First-principles data

Y11W12SbO48 (space group Cm, No. 8); r²SCAN+U (remark: the magnetic order is undecided); net magnetization: 0.17 μB/atom
radium lead sulfide RaPbS2 (space group P21/c, No. 14); DFT-r2SCAN; net magnetization: 0.00 μB/atom
Zr5N6F2 (space group R-3m, No. 166); r²SCAN+rVV10; net magnetization: 0.00 μB/atom
strontium tin oxide Sr2SnO4 (space group P42/ncm, No. 138); DFT-HSE06; net magnetization: 0.00 μB/atom
nickel vanadium oxide Ni2V8O15 (space group C2/c, No. 15); DFT-r2SCAN; net magnetization: 0.40 μB/atom
titanium silicide TiSi2 (space group Cmmm, No. 65); DFT-r2SCAN; net magnetization: 0.00 μB/atom
barium zinc nickel oxide Ba2ZnNiO5 (space group Pmc21, No. 26); r²SCAN+U; net magnetization: 0.00 μB/atom
Ca8Mo7O28(BO3) (space group P1, No. 1); r²SCAN+U (remark: the magnetic order is undecided); net magnetization: 0.02 μB/atom